Calculated properties

1. L21 AlVCo2: DFT (r2SCAN) incompressibility 206 GPa
2. MnPtCu (Pmm2), (001) surface: DFT (r2SCAN) surface energy 1.8 J/m2